Computed values

VASP (PBE, full mesh) gives Se–Ga in 15 µm of silicon, doped to 1e14 cm⁻³ a last level's depth under the conduction edge of 0.363 eV and a log10 of the dark current of -17.6 A/cm². VASP (PBE, full mesh) predicts that S–In in 15 µm of silicon, doped to 1e14 cm⁻³ has a last level's depth under the conduction edge of 0.367 eV and a log10 of the dark current of -17.7 A/cm². VASP (PBE, one k-point) gives a Si layer (3 µm, dopant density 1.5e15 atoms/cm³) containing Se–Al defects a last level's depth under the conduction edge of 0.158 eV and a log10 of the dark current of -16.8 A/cm². VASP (PBE, one k-point) predicts that Se in a 3 µm thick Si layer doped to 6 × 10¹⁴ cm⁻³ has a last level's depth under the conduction edge of 0.452 eV and a log10 of the dark current of -16.6 A/cm².